Task: estimate the PBEsol result for Cl diffusion along the Rh(111)/Si-terminated 3C-SiC(111) coincidence interface (matched at 4:3 surface cells, rotated by 30°, SiC strained by 0.7% and 0.7%) (remark: the same calculation in r2SCAN missed its lab check; an idealized interface; may depend on the cell's width).
Answer: activation energy in the easiest direction minus the bulk value -0.56 eV and activation energy in the easiest direction minus the bulk value, plus the segregation energy -1.48 eV

Q: What does RPBE give for O diffusion along the Σ3 (110) twist grain boundary in bcc Mo (remark: the same calculation in r2SCAN missed its lab check; the path in the bulk is nearly flat, and its top is unsure)?
A: The activation energy in the easiest direction minus the bulk value is 0.70 eV and the activation energy in the easiest direction minus the bulk value, plus the segregation energy is -0.57 eV.